Calculated properties

With BEEF-vdW, we obtain for the (0 1 0) face of lanthanum cobalt nitride (La6Co2N) (space group C2/m) (7.7 Å thick film) a vacuum work function of 2.58 eV.

With DFT-PBEsol, we obtain for the (11-20) face of Ba-Sr-Mg-In compound BaSr2Mg2In2 (space group R-3m) (13.0 Å thick film) a vacuum work function of 3.22 eV.